Computed values

An O atom (neighbours Ga at 1.83 Å (which has 4 O), Zn at 1.93 Å (4 O), Zn at 1.97 Å (5 O)) in amorphous Ga-Zn mixed oxide with a molar Ga-to-Zn ratio of 1:1 (defect-free, quenched sample 1, 1 eV broadening, energy scale calibrated to ZnO's measured peak) was studied in r²SCAN with a full core hole (remark: not checked against measurements; a learned potential made the glass), where its oxygen K-edge photoabsorption cross section at peak 1 of 2 equals 1.29 Mb and its σ$_{abs}$ at O K-edge peak 2 of 2 equals 0.88 Mb.

An O atom (neighbours Zn at 1.94 Å (which has 4 O), In at 2.06 Å (2 O), In at 2.10 Å (6 O); 3.34 Å from the defect) at an O vacancy holding one H (charge 0; as H on metal; the missing O was bonded to 1 In, 1 Ga and 1 Zn; nearest metals Ga at 1.7 Å, Zn at 1.9 Å, In at 2.5 Å, In at 3.7 Å and In at 3.9 Å) in a-In–Ga–Zn–O with cation ratio In:Ga:Zn = 2:1:1 was studied in r²SCAN (remark: a learned potential made the glass; it may ionize in a larger cell; this form is never the stable one in HSE06), where its integrated s spin density within the atom's PAW sphere equals 0.006 electrons and its atomic p spin population (PAW sphere) equals 0.057 electrons.

gaseous CoCp(CO)(N2) (name: carbonyl(cyclopentadienyl)(dinitrogen)cobalt) was studied in PBE0-D3(BJ)//ωB97X-D3(BJ) (remark: not checked against measurements; the double hybrid and the other functionals disagree; a ground state's spin is unsure; another form is lower in this method), where its adiabatic EA (anion relaxes to weakly associated fragments) equals 0.66 eV.

One N2 molecule in amorphous TiO$_2$ network (at one cell's bottleneck, in a ring of 7 Ti and 7 O atoms, centred 0.75 Å from the nearest atom of the undisturbed glass, closest contact N to O 2.07 Å) was studied in transition-state theory on r²SCAN+rVV10 (remark: not checked against measurements; a learned potential made the glass; bonds of the glass change; a lower path may be missing; uncertain by an order of magnitude or more; a real film may be far more permeable), where its log₁₀ gas permeability in mol·m/(m²·s·Pa), that cell, dilute limit, 25 °C equals -84.5, its log₁₀ gas permeability in mol·m/(m²·s·Pa), that cell, dilute limit, 200 °C equals -59.1 and its log₁₀ gas permeability in mol·m/(m²·s·Pa), that cell, dilute limit, 400 °C equals -46.1.

Within RPBE//rev-vdW-DF2, the reaction Ti(N(CH3)2)3(Cp)* → Ti(CH3NCH2)(N(CH3)2)2(Cp)* + H* on Si-terminated C54-TiSi2(111) precovered with 8.8 Cl per nm² (1.82 nm² cell) (remark: the surface itself rearranges; counts from the reactant's rearranged layer; may include a further rebuilding of the surface; only an estimate, as no saddle converged; it binds differently on the clean surface) is found to have a difference in gas-referenced transition-state energy between the covered and clean surfaces (covered − clean) of -0.45 eV.

Within r²SCAN-D4//ωB97X-D3(BJ), the gas-phase dissociative ionization e⁻ + Zr(NH2)(NMe2) → Zr(NH2) + NMe2⁺ (rearranged) + 2 e⁻ (remark: not checked against measurements; a ground state's spin is unsure) is found to have a reaction threshold energy from thermochemistry at 0 K of 9.77 eV.

Y substituting for Hf at the (011) twin boundary in monoclinic HfO$_2$ (substituting for Hf 2.3 Å from the boundary plane, charge -1, one solute atom per 1.13 nm²) was studied in r²SCAN (remark: not checked against measurements; no finite-size charge correction; the two grains differ in potential), where its energy change on moving the solute from a substitutional site in bulk HfO$_2$ to the segregation site equals -0.52 eV.

the reaction HCOOH* → COOH* + H* on Ir(211) precovered with 1.6 acac per nm² (1.82 nm² cell, acac: acetylacetonate) was studied in harmonic transition-state theory on rev-vdW-DF2 (remark: this method missed its lab check on clean surfaces' barriers; the layer rearranges into a lower form than its reference; the layer has a lower arrangement that the search missed; counts from the reactant's rearranged layer; the top may be too high, as its layer is in a higher form than the reactant's; the search may have missed a lower arrangement of the layer), where its log10(k$_f$/s⁻¹) at 200 °C equals 10.3, its log10(k$_f$/s⁻¹) at 300 °C equals 10.6 and its log10(k$_f$/s⁻¹) at 400 °C equals 10.9.